First-principles data

Crystal	Case	Method	Remark	Effective correlation energy U (charge 0) [eV]
silicon vacancy close to the Si(111)/SiO₂ interface	1.5 Å into the Si from interface 2, at a site bonded to 4 Si	HISS	one site in one model; the defect moves or rebonds away from this site; includes a wider rearrangement of the stack; the carrier is trapped on other atoms nearby; the same calculation in HSE06 missed its lab check	1.05